Computed values

RPA@r²SCAN run on SrHOCl [P6_3mc] finished: energy relative to the C2/m structure = -8.33 meV/atom
optB88-vdW run on 1T-NbTe2 [P-3m1] (remark: doubtful: it includes the strain energy of another functional's geometry) finished: energy relative to the C2/m structure = 36.33 meV/atom
vdW-DF2 run on stishovite (SiO2) [P42/mnm] finished: energy relative to the C2/m structure = -52.82 meV/atom
DFT-LDA run on KCl2 [Fm-3m] (remark: doubtful: it includes the strain energy of another functional's geometry) finished: energy relative to the C2/m structure = 370.1 meV/atom
SevenNet-l3i5 (machine-learned potential) run on orthorhombic LuGaO3 finished: energy relative to the C2/m structure = -89.98 meV/atom
rSCAN run on CuS (copper(II) sulphide) [F-43m] (remark: doubtful: it includes the strain energy of another functional's geometry) finished: energy relative to the C2/m structure = -81.63 meV/atom
DFT-LDA run on 1T-titanium disulphide (remark: doubtful: it includes the strain energy of another functional's geometry) finished: energy relative to the C2/m structure = -185.2 meV/atom
r²SCAN+D3(BJ) run on O (oxygen) [Cmme] finished: energy relative to the C2/m structure = 128.6 meV/atom
RPA@r²SCAN run on PdSi2 [Fm-3m] finished: energy relative to the C2/m structure = 2.68 meV/atom
PET-MAD-S 1.6 (machine-learned potential) run on wurtzite InSb [P63mc] finished: energy relative to the C2/m structure = -355.6 meV/atom
r2SCAN meta-GGA run on BiI (bismuth(I) iodide) [F-43m] (remark: doubtful: it includes the strain energy of another functional's geometry) finished: energy relative to the C2/m structure = 1009 meV/atom
DFT-LDA run on CoCl3 [P-31m] finished: energy relative to the C2/m structure = 6.47 meV/atom
rev-vdW-DF2 run on SiS2 (silicon(IV) sulfide) [Pa-3] finished: energy relative to the C2/m structure = 247.6 meV/atom
RPA@r²SCAN run on In4Bi [P-3m1] (remark: doubtful: it includes the strain energy of another functional's geometry) finished: energy relative to the C2/m structure = 14.26 meV/atom
LCBOP (force field) run on BC8 carbon finished: energy relative to the C2/m structure = 647.9 meV/atom
MACE-MPA-0 (machine-learned potential) run on AsSb [P2_1/m] (remark: doubtful: it includes the strain energy of another functional's geometry) finished: energy relative to the C2/m structure = 12.70 meV/atom